Ca-doped wurtzite Zn₀.₆₇Mg₀.₃₃O with Ca on 16.7% of cation sites, relaxed lattice parameters and positions (zero stress), one Zn₂₄Mg₁₆Ca₈O₄₈ SQS, no configurational averaging by r2SCAN+rVV10 => mean basal-plane Born effective charge of Zn (⊥ c) 1.99 e, mean transverse (Born) effective charge Z*T of Zn for displacement and polarization along c 2.02 e, mean basal-plane Born effective charge of Mg (⊥ c) 1.87 e, mean transverse (Born) effective charge Z*T of Mg for displacement and polarization along c 1.97 e, mean basal-plane Born effective charge of Ca (⊥ c) 2.21 e, mean transverse (Born) effective charge Z*T of Ca for displacement and polarization along c 2.26 e